With r2SCAN+U, we obtain for Ce2NBr3 (space group I41/a) a n(Ce 5d) per atom summed over filled states of 1.4, an occupied Ce 5d band center relative to the valence band maximum of -3.17 eV, a n(Ce 4f) per atom summed over filled states of 1.2, an occupied Ce 4f band center relative to the valence band maximum of -0.25 eV, a n(N 2p) per atom summed over filled states of 3.9 and an occupied N 2p band center relative to the valence band maximum of -2.10 eV.

Calculations on tetragonal CrFeCuO$_4$ (space group #91) with r2SCAN+U yield a n(O 2p) per atom summed over filled states of 5.1 and an occupied O 2p band center relative to the valence band maximum of -3.71 eV.

With r2SCAN, we obtain for ScCu2Ga2 (space group Immm) a n(Ga 4p) per atom summed over filled states of 2.6 and a barycentre of the filled part of the Ga 4p band referenced to the Fermi energy of -3.20 eV.

Calculations on monoclinic HfTlS$_2$Cl (space group #11) with r2SCAN+rVV10 yield a n(Cl 3p) per atom summed over filled states of 5.4 and an occupied Cl 3p band center relative to the valence band maximum of -2.88 eV.